Simulation summary

At the r2SCAN with HSE06 band edges level, the point defect Al<sub>Ge</sub> in GeO<sub>14</sub>Ti<sub>3</sub>Y<sub>4</sub> (R-3m) (in the growth limit that most favours this defect) shows a defect formation energy E^f for a mid-gap Fermi level of 0.30 eV. At the r2SCAN with HSE06 band edges level, the point defect Si<sub>Al</sub> in AgAlF<sub>6</sub>Zn (P-31c) (in the growth limit that most favours this defect) shows a defect formation energy E^f for a mid-gap Fermi level of 1.39 eV. At the r2SCAN with HSE06 band edges level, Cl on O's site in InGaO3 (R-3) (in the growth that favours it most) (remark: further charges may be stable) shows a defect formation energy E^f for a mid-gap Fermi level of 0.78 eV. At the r2SCAN with HSE06 band edges level, the point defect Nb<sub>Th</sub> in OSeTh (P4/nmm) (in the growth limit that most favours this defect) shows a defect formation energy E^f for a mid-gap Fermi level of 2.24 eV. At the r2SCAN with HSE06 band edges level, the point defect Mo<sub>Nb</sub> in BaNb<sub>2</sub>O<sub>6</sub> (Pbam) (in the growth limit that most favours this defect) shows a defect formation energy E^f for a mid-gap Fermi level of -0.34 eV. At the r2SCAN with HSE06 band edges level, the point defect Ba<sub>i</sub> in BaO<sub>7</sub>P<sub>2</sub>Zn (P-1) (in the growth limit that most favours this defect) (remark: further charges may be stable) shows a defect formation energy E^f for a mid-gap Fermi level of 5.29 eV. According to r2SCAN with HSE06 band edges, interstitial Ge in SnGeO4 (I41md) (in the growth that favours it most) (remark: further charges may be stable) has a defect formation energy E^f for a mid-gap Fermi level of -0.38 eV. According to r2SCAN with HSE06 band edges, a Eu-on-Sc substitution in ScAlO₃ perovskite (Pnma, no. 62) (at the chemical potential limit most favorable to the defect) has a defect formation energy E^f for a mid-gap Fermi level of 0.89 eV. According to r2SCAN+rVV10 with HSE06 band edges, Mn_Zn in CsErZnSe3 (Cmcm, No. 63) (in the growth regime where the defect forms most readily) has a defect formation energy E^f for a mid-gap Fermi level of 0.02 eV. At the r2SCAN with HSE06 band edges level, interstitial Sn in Ba2Sn3O8 (C2/m) (in the growth that favours it most) shows a defect formation energy E^f for a mid-gap Fermi level of 0.19 eV. At the r2SCAN with HSE06 band edges level, the point defect Ge<sub>B</sub> in B<sub>5</sub>O<sub>12</sub>Tm<sub>3</sub> (Pmna) (Wyckoff position 4h (0, 0.46, 0.85), at the chemical potential limit most favourable to the defect) (remark: further charges may be stable) shows a defect formation energy E^f for a mid-gap Fermi level of 1.07 eV. According to r2SCAN with HSE06 band edges, Si on Mg's site in Ba2MgSi2O7 (P-421m) (in the growth that favours it most) (remark: further charges may be stable) has a defect formation energy E^f for a mid-gap Fermi level of -0.65 eV. According to r2SCAN with HSE06 band edges, the point defect Mn<sub>Li</sub> in LiSe<sub>2</sub>Tb (R-3m) (in the growth limit that most favours this defect) (remark: further charges may be stable) has a defect formation energy E^f for a mid-gap Fermi level of -0.40 eV. At the r2SCAN with HSE06 band edges level, the point defect Hf<sub>Zn</sub> in B4 OZn (in the growth limit that most favours this defect) (remark: further charges may be stable) shows a defect formation energy E^f for a mid-gap Fermi level of -0.73 eV. At the r2SCAN+rVV10 with HSE06 band edges level, the point defect Mn<sub>In</sub> in Al<sub>2</sub>As<sub>3</sub>In (Cc) (in the growth limit that most favours this defect) shows a defect formation energy E^f for a mid-gap Fermi level of 0.64 eV. At the r2SCAN with HSE06 band edges level, the point defect Mo<sub>V</sub> in O<sub>7</sub>Sr<sub>2</sub>V<sub>2</sub> (C2/m) (in the growth limit that most favours this defect) shows a defect formation energy E^f for a mid-gap Fermi level of 0.63 eV. At the r2SCAN+rVV10 with HSE06 band edges level, the point defect Te<sub>As</sub> in monoclinic As<sub>2</sub>Te<sub>3</sub> (Wyckoff position 4i (0.12, 0, 0.44), at the chemical potential limit that most favours the defect) (remark: further charges may be stable) shows a defect formation energy E^f for a mid-gap Fermi level of 0.44 eV. At the r2SCAN with HSE06 band edges level, the point defect Al<sub>Ge</sub> in GeHf<sub>3</sub>O<sub>8</sub> (P-43m) (in the growth limit that most favours this defect) shows a defect formation energy E^f for a mid-gap Fermi level of -0.12 eV. At the r2SCAN with HSE06 band edges level, the point defect K<sub>i</sub> in bixbyite In<sub>2</sub>O<sub>3</sub> (Ia-3) (in the growth limit that most favours this defect) shows a defect formation energy E^f for a mid-gap Fermi level of 2.44 eV. According to r2SCAN with HSE06 band edges, the point defect O<sub>i</sub> in Ca<sub>2</sub>Hf<sub>7</sub>O<sub>16</sub> (R-3) (in the growth limit that most favours this defect) has a defect formation energy E^f for a mid-gap Fermi level of -0.42 eV. According to r2SCAN with HSE06 band edges, Al on Ge's site in K2GeF6 (P-3m1) (in the growth that favours it most) (remark: further charges may be stable) has a defect formation energy E^f for a mid-gap Fermi level of -0.61 eV. At the r2SCAN+rVV10 with HSE06 band edges level, the point defect F<sub>i</sub> in BF<sub>13</sub>Sn<sub>5</sub> (P2<sub>1</sub>/c) (in the growth limit that most favours this defect) shows a defect formation energy E^f for a mid-gap Fermi level of 0.45 eV. At the r2SCAN with HSE06 band edges level, the point defect Y<sub>Ba</sub> in BaF<sub>6</sub>Ti (R-3m) (in the growth limit that most favours this defect) (remark: further charges may be stable) shows a defect formation energy E^f for a mid-gap Fermi level of -0.48 eV. According to r2SCAN with HSE06 band edges, the point defect Cl<sub>O</sub> in zircon-type LuO<sub>4</sub>V (in the growth limit that most favours this defect) (remark: further charges may be stable) has a defect formation energy E^f for a mid-gap Fermi level of 1.06 eV.